Simulation summary

According to PBEsol on rescaled r2SCAN geometries, decohesion at a (111) layer of manganese atoms substituting for aluminum in cubic Al (Fm-3m) (3.63 Mn atoms/nm² (1 per 4 primitive surface cells), charge-neutral supercell, cleaved between atomic layers 2.30 Å apart) (remark: not checked against measurements) has a change in rigid work of separation per Mn atom relative to the pure crystal of 0.41 eV, a σ_max of the rigid traction–separation curve (estimated at the r²SCAN peak position) of 14.2 GPa and an estimated change in peak cohesive stress (σ_max − σ_max,pure)/σ_max,pure at the r2SCAN peak-traction opening of 16.8 %.